DFT results

| crystal | symmetry | case | method | remark | result |
|---|---|---|---|---|---|
| α-cristobalite SiO2(101) surface with 4.9 single silanol groups per nm² | - | band of the bend of OH bonded to Si (the higher in wavenumber of 2 such; one mode per cell) at the reacting site after the step O-Ru(C5H5)* + H2O + H2O → O-Ru(OH)* + CpH + H2O (earlier: RuCp2 binds at O-H and loses Cp as CpH), 1.6 nm² cell | DFT (PBEsol) | such values missed their lab check in r2SCAN+rVV10; the product may have lower forms | harmonic vibrational frequency 1121 cm^-1 |
| O-terminated TiN(111) (a full O layer at the next N sites) with H on 1/3 of the O atoms | - | band of the bend of OH bonded to three Ti (4 modes per cell) at the reacting site after the step O-H* + MoO2Cl2 → O-MoO2Cl* + HCl, 0.9 nm² cell | r2SCAN+rVV10 | such values missed their lab check in r2SCAN+rVV10; an idealized termination; the product may have lower forms | ω_harm (intensity-weighted mean) 774 cm^-1; ω_harm (D in place of H) 582 cm^-1 |
| Ru(0001)-(2×2)-O (hcp hollow, 1/4 ML) | - | band of the torsion of CH3 bonded to N (3 modes per cell) at the reacting site after the step Hf(NMe2)4 → Hf(NMe2)3* + NMe2*, 1.0 nm² cell | DFT (PBEsol) | such values missed their lab check in r2SCAN+rVV10; the product may have lower forms | ω_harm (intensity-weighted mean) 317 cm^-1 |
| wurtzite GaN | P63mc, #186 | complex of an As-on-N substitution and a B-on-Ga substitution (As_N–B_Ga), charge +2, C1 symmetry, local vibrational mode: the highest of 8 | DFT (r2SCAN) | - | harmonic frequency 922 cm^-1; harmonic LVM frequency for ¹⁰B instead of ¹¹B at the defect B site 950 cm^-1 |
| hydroxylated (0001) surface of α-Al2O3 at a bridging OH coverage of 15.3 nm⁻² | - | band of the O-H stretch of hydrogen-bonded OH bonded to two Al (the lower in wavenumber of 2 such; one mode per cell) at the reacting site after the step O-SiMe3* + AlMe3 → O-AlMe2* + SiMe4 (earlier: SiMe3(NMe2) binds at O-H and loses NMe2 as HNMe2), 1.4 nm² cell | rev-vdW-DF2 | such values missed their lab check in r2SCAN+rVV10; the product may have lower forms | harmonic vibrational frequency 3479 cm^-1 |
| pristine Mo(110) slab | - | band of the antisymmetric Ta-Cl stretch of Cl bonded to Mo and Ta (mixed with the symmetric Mo-Cl stretch of Cl bonded to three Mo; one mode per cell) at the reacting site after the step TaCl5 → TaCl4* + Cl*, 1.1 nm² cell | DFT (PBEsol) | such values missed their lab check in r2SCAN+rVV10; the product may have lower forms | harmonic vibrational frequency 309 cm^-1 |
| amorphous InGaZnO4 with a surface OH density of 6.9 nm⁻² | - | gain peak (mostly the O-H stretch of weakly hydrogen-bonded OH bonded to two Zn) in the infrared difference spectrum (after less before, reacting groups only, field normal to the surface, 20 cm-1 line width) of the step O-H* + MoO2Cl2 → O-MoO2Cl* + HCl, 1.2 nm² cell | r2SCAN+rVV10 | such values missed their lab check in r2SCAN+rVV10; one small patch, and a learned potential made the glass; the product may have lower forms | harmonic vibrational frequency 3713 cm^-1 |
| monoclinic ZrO2 | - | complex of a C-on-O substitution and an Y-on-Zr substitution (C_O–Y_Zr), charge -1, at a 4-fold site of O, C1 symmetry, local vibrational mode: the only one, an asymmetric Zr-C-Zr stretch | RPBE at r2SCAN's lattice | its lab check passed, but had no case like this; may lie within the host's longitudinal optical band | harmonic frequency 821 cm^-1 |
| wurtzite AlN | P63mc, #186 | complex of a B-on-Al substitution and a Ca-on-Al substitution (B_Al–Ca_Al), charge -1, Cs symmetry, local vibrational mode: the 3rd highest of 3, mostly of atoms other than the defect's B, in a phonon gap | DFT (r2SCAN) | its lab check passed, but had no case like this | harmonic frequency 607 cm^-1 |
| wurtzite ZnO | - | complex of a N-on-O substitution and a vacant Zn site (N_O–Va_Zn), charge -2, Cs symmetry, local vibrational mode: the highest of 3 | DFT (r2SCAN) | its lab check passed, but had no case like this | harmonic frequency 661 cm^-1; harmonic LVM frequency (defect nitrogen as ¹⁵N instead of ¹⁴N) 642 cm^-1 |
| diamond-cubic Ge | Fd-3m, #227 | complex of an In substitutional and a P substitutional (In_Ge–P_Ge), at the measured lattice, charge 0, C3v symmetry, local vibrational mode: the highest of 2, 2-fold degenerate | hybrid DFT (HSE06) | - | ω_harm (64-site cell, 1 k-point) 358 cm^-1 |
| hexagonal La2O3 | P-3m1 | Si on La's site, charge +1, nearly C3v symmetry, local vibrational mode: the 3rd highest of 3, mainly a stretch of O-Si | RPBE at r2SCAN's lattice | its lab check passed, but had no case like this | harmonic frequency 750 cm^-1 |
| amorphous Si3N4 at surface coverages of 4.3 nm⁻² for NH2 and 4.3 nm⁻² for NH | - | band of the C-H stretch of CH3 bonded to N (the 2nd highest in wavenumber of 3 such; one mode per cell) at the reacting site after the step N-H* + Hf(NMe2)4 → N-Hf(NMe2)3* + HNMe2, 1.2 nm² cell | DFT (PBEsol) | such values missed their lab check in r2SCAN+rVV10; one small patch, and a learned potential made the glass; the product may have lower forms | harmonic vibrational frequency 2916 cm^-1 |
| hydroxylated m-HfO2(-111) with 2.3 terminal and 2.3 bridging OH groups per nm² | - | gain peak (mostly the O-H stretch of hydrogen-bonded OH bonded to two Hf; the lower in wavenumber of 2 such) in the infrared difference spectrum (after less before, reacting groups only, field normal to the surface, 20 cm-1 line width) of the step O-H* + Si(nPr)Cl3 → O-Si(nPr)Cl2* + HCl, 1.3 nm² cell | r2SCAN+rVV10 | such values missed their lab check in r2SCAN+rVV10; the product may have lower forms | harmonic vibrational frequency 3266 cm^-1 |
| 4H-SiC | P63mc, #186 | complex of a C interstitial and interstitial O (C_i–O_i), 4H polytype, charge -2, C1 symmetry, local vibrational mode: the 4th highest of 4 found about its light atoms, in a phonon gap | DFT (r2SCAN) | its lab check passed, but had no case like this | harmonic frequency 661 cm^-1; harmonic wavenumber ν̃ with the defect's carbon-12 atom replaced by carbon-13 659 cm^-1; harmonic wavenumber after ¹⁶O → ¹⁸O isotopic substitution of the defect's oxygen 660 cm^-1 |
| H/Si(001)-(2×1) (fully covered apart from the reacting sites) | - | band of the antisymmetric deformation of SiH3 bonded to Si (2 modes per cell) at the reacting site after the step SiH3CH3(g) → SiH3* + CH3* (at the two atoms of one dimer (bare Si and bare Si)), 2.4 nm² cell | DFT (PBEsol) | the product may have lower forms | ω_harm (intensity-weighted mean) 887 cm^-1 |
| H2S/zb-ZnS(110) (one molecule per top-layer Zn, 1/3 dissociated into SH and H) | - | band of the S-H stretch of weakly hydrogen-bonded SH2 bonded to Zn (the 2nd highest in wavenumber of 4 such; one mode per cell), 1.2 nm² cell | rev-vdW-DF2 | - | harmonic vibrational frequency 2314 cm^-1 |
| rutile SnO2 | P42/mnm, #136 | complex of an Al-on-Sn substitution and a N-on-O substitution (Al_Sn–N_O), charge +4, C1 symmetry, local vibrational mode: the highest of 6 found about its light atoms | DFT (r2SCAN) | its lab check passed, but had no case like this; the defect has a further local mode, which wasn't calculated | harmonic frequency 1275 cm^-1; harmonic LVM frequency (defect nitrogen as ¹⁵N instead of ¹⁴N) 1253 cm^-1; harmonic frequency ω with an O atom 1.26 Å away from the defect's N labeled as ¹⁸O instead of ¹⁶O 1252 cm^-1 |